rhombohedral Ba4As2HBr in R-3m, (0001)-plane biaxial strain: +3% by r²SCAN → low-frequency dielectric constant 19.7
orthorhombic Mg2RaTeS2 in Immm, in the RaMg2SeS2 lattice by r²SCAN → low-frequency dielectric constant 14.9
trigonal YLiS2 in P3m1 by GGA-PBEsol → low-frequency dielectric constant 12.1
trigonal Ca2SrS3 in P-3m1 by GGA-PBEsol → low-frequency dielectric constant 11.7
Cu4TiTe3S in Cm by GGA-PBEsol (remark: doubtful) → low-frequency dielectric constant 13.9
LuMoO4Cl in P-1, +2% biaxial strain in the (001) plane, other dimensions held by r²SCAN → low-frequency dielectric constant 9.7
Na3Ba3P2Sb in P-62m by GGA-PBEsol (remark: doubtful) → low-frequency dielectric constant 23.0
rhombohedral ScIn3O6 in R-3 by r²SCAN → low-frequency dielectric constant 13.4
trigonal Ca2SrO3 in P-3m1, at 6 GPa by GGA-PBEsol → low-frequency dielectric constant 14.7
tetragonal CaRb2Cl2I2 in I4/mmm, +2% biaxial strain parallel to (001), zero out-of-plane strain by r²SCAN → low-frequency dielectric constant 8.0
orthorhombic CdCa3O4 in Cmmm by r²SCAN → low-frequency dielectric constant 14.7
SrCa5Te6 in C2/m by GGA-PBEsol → low-frequency dielectric constant 12.4
rhombohedral AlGaS3 in R3c by GGA-PBEsol → low-frequency dielectric constant 19.9
CsHS in P21/m by r²SCAN → low-frequency dielectric constant 6.5
monoclinic SnCdK2S3Se in Cm by GGA-PBEsol → low-frequency dielectric constant 8.7
tetragonal GaInLi2Se4 in I-4, under uniaxial strain of +1% in the [001] direction by r²SCAN → low-frequency dielectric constant 8.2
cubic CdPtTaLi in F-43m by GGA-PBEsol (remark: doubtful) → low-frequency dielectric constant 31.6
tetragonal Cd4O3S in I-42m, at 12 GPa by r²SCAN (remark: doubtful) → low-frequency dielectric constant 14.8
monoclinic NaK2H2F in Cm by r²SCAN → low-frequency dielectric constant 19.5
trigonal Zn3SeTe2 in P3m1 by GGA-PBEsol (remark: doubtful) → low-frequency dielectric constant 11.6
rhombohedral Mg2SrSb2O8 in R-3, in the SrMg2P2O8 lattice by r²SCAN+D3(BJ) → low-frequency dielectric constant 14.9
trigonal Be7CdS5Se3 in P3m1 by r²SCAN → low-frequency dielectric constant 7.8
rhombohedral AlGa3Zn2O8 in R-3m, +3% biaxial strain parallel to (0001), zero out-of-plane strain by r²SCAN → low-frequency dielectric constant 11.9
RbSrTlCl6 in P312, on the lattice of CsSrTlCl6 by r²SCAN+D4 → low-frequency dielectric constant 6.8
aluminum arsenide, (111)-plane biaxial strain: -2% by r²SCAN → low-frequency dielectric constant 10.0 [lab value: unstrained AlAs (zincblende, F-43m): static permittivity = 10.06]
orthorhombic AgAsSnS4 in Imma by GGA-PBEsol (remark: doubtful) → low-frequency dielectric constant 33.6
tetragonal Cd2Cs2F4BrCl in I4mm by r²SCAN → low-frequency dielectric constant 5.4
triclinic LiC2HO2 in P-1, under uniaxial strain of +1.5% in the [100] direction by GGA-PBEsol → low-frequency dielectric constant 4.7
orthorhombic Hf2N2Se in Immm by GGA-PBEsol → low-frequency dielectric constant 26.1
Al4GaN5 in Immm by GGA-PBEsol → low-frequency dielectric constant 22.4
trigonal NaCsPH in P3m1, at 3 GPa by r²SCAN+D4 → low-frequency dielectric constant 8.2
ScTaO4 in I-4m2 by GGA-PBEsol → low-frequency dielectric constant 33.1